Calculated properties

| formula | symmetry | method | calculated bandgap [eV] |
|---|---|---|---|
| Al₃Ga₂N₃As₂ | C2, monoclinic | DFT-r2SCAN | 1.57 |